First-principles data

SevenNet-l3i5 (machine-learned potential) gives ScHf4AlN2 (P-6m2) a V/N of 17 Å3/atom. PET-OMat-S (machine-learned potential) predicts that ZrCo$_{6}$Si$_{5}$Ge (P6mm) has a V/N of 12 Å3/atom. PET-OMAD-S (machine-learned potential) predicts that ordered Mg$_{0.5}$Hg$_{0.5}$S (R3m) has a V/N of 24 Å3/atom. GGA-PBE gives Pb2MoWO8 (I-4) a V/N of 16 Å3/atom. GGA-PBEsol predicts that ordered Sn$_{0.25}$Si$_{0.25}$Ge$_{0.5}$ (P$\bar{4}$m2) has a V/N of 25 Å3/atom. PET-OMat-S (machine-learned potential) predicts that MgLuYAl (F$\bar{4}$3m) has a V/N of 24 Å3/atom. PET-OMat-S (machine-learned potential) predicts that AlB$_{2}$ (P6/mmm) has a V/N of 9 Å3/atom. r²SCAN predicts that Al3InAs4 (P-43m) has a V/N of 24 Å3/atom. PET-MAD-S 1.6 (machine-learned potential) gives ordered Hg$_{0.75}$Zn$_{0.25}$Se$_{0.5}$Te$_{0.5}$ (Pm) a V/N of 31 Å3/atom. rev-vdW-DF2 gives HfPdBi (I4mm) a V/N of 22 Å3/atom. GGA-PBEsol predicts that La$_{2}$Ni$_{4}$Zn$_{3}$Ge$_{3}$ (P6/mmm) has a V/N of 16 Å3/atom. GGA-PBE gives CoNi$_{3}$Si$_{4}$ (P2$_{1}$/m) a V/N of 12 Å3/atom.